Task: estimate the RPBE//rev-vdW-DF2 result for CH3NH2 adspecies on the Al termination of Ni2Al3(10-11) (remark: the same calculation in rev-vdW-DF2 missed its lab check).
Answer: E_ads (negative if bound) -0.81 eV and formation energy referenced to gas-phase CH4, NH3 and H2 0.35 eV

Task: estimate the rev-vdW-DF2 result for CH3C(CH3)NC(CH3)NCH(CH2)CH2 adspecies on the Al termination of NiAl(100).
Answer: net charge of the adsorbed species by Bader analysis -3.05 e, ΔΦ_ads at an area of 1.49 nm² per adsorbate -0.56 eV and maximum harmonic vibrational wavenumber of the adsorbate 3082 cm⁻¹

Q: What does r²SCAN give for substitutional Tl solute at the (221)[1-10] Σ9 symmetric tilt grain boundary of fcc Au (uniaxial tensile strain along the GB normal at 0 K with fixed transverse dimensions, one thallium atom per 0.51 nm² of GB, bicrystal of 76 sites, 5.8 Å wide at its narrowest, 13 Å between GBs) (remark: a rearranged structure's, as it gave way in part first, so it may depend much on the loading steps)?
A: The mean lateral stress at the peak normal stress (tension positive) is 9.0 GPa and the shear traction on the boundary plane at the peak normal stress is 0.1 GPa.

Task: estimate the r²SCAN result for a Si dangling bond (backed by two Si and one Ge, a centre of the Pb family) with added NH2 near the interface of SiO2/Si0.75Ge0.25(001) interface with the Si0.75Ge0.25 strained to Si (in the Si0.75Ge0.25, 0.9 Å away from interface 1) (remark: one site in one model; the site was built around H, so may be tight; a lower structure may be missing; not checked against measurements).
Answer: binding energy with respect to a gas-phase NH2 radical, positive when bound, with charge q = 0 before and after 3.72 eV, binding energy relative to the gas-phase NH2 radical (positive when bound), Fermi energy at the VBM of Si0.75Ge0.25 3.72 eV, Eb relative to an isolated NH2 radical (positive if bound), EF at midgap of Si0.75Ge0.25 3.72 eV and Eb(NH2) relative to the isolated NH2 radical, Eb > 0 if bound, EF = EC of Si0.75Ge0.25 3.49 eV

Task: estimate the PBEsol on r²SCAN geometries result for interstitial Mn in Ti3SiC2 (P63/mmc).
Answer: local magnetic moment on Mn 0 Bohr magnetons

Task: estimate the LAK on r²SCAN geometries result for a Zn atom (bonded to 5 O; 3.32 Å from the defect) at interstitial H (charge -1; as a hydroxyl; nearest metals Zn at 2.5 Å, Zn at 2.6 Å, Zn at 3.0 Å, Ga at 3.0 Å and Zn at 3.2 Å) in Ga-Zn-O in the amorphous phase (Ga:Zn at. ratio 1:1) (remark: such values missed their lab check; a learned potential made the glass; metals trap two of the electrons).
Answer: ⁶⁷Zn quadrupolar coupling constant C_Q 12.0 MHz

Q: What does transition-state theory on PBEsol with r²SCAN+rVV10's prefactor give for one adsorbed Al atom on an Ag(110) substrate (remark: the same calculation in r2SCAN+rVV10 missed its lab check on barriers)?
A: The jump rate per path along the easiest diffusion direction at 25 °C is 4.2e+08 s⁻¹, the jump rate per path along the easiest diffusion direction at 100 °C is 2.5e+09 s⁻¹, the jump rate per path along the easiest diffusion direction at 250 °C is 2e+10 s⁻¹ and the jump rate per path along the easiest diffusion direction at 400 °C is 6.1e+10 s⁻¹.

Q: What does HSE06 give for a regular Si-Si bond with added H and Cl near the interface of nitrided SiO2 on Si(001) (in the silicon, 1.2 Å away from interface 1) (remark: one site in one model; not checked against measurements)?
A: The ΔEb (positive if bound) vs. free H and Cl atoms, charge 0 in both initial and final states is 4.42 eV, the binding energy (positive if bound) relative to a free H atom and a free Cl atom (Fermi level at the VBM of Si) is 4.42 eV, the binding energy (positive if bound) relative to a free H atom and a free Cl atom (Fermi level at mid-gap of Si) is 4.42 eV and the binding energy (positive if bound) relative to a free H atom and a free Cl atom (Fermi level at the CBM of Si) is 4.42 eV.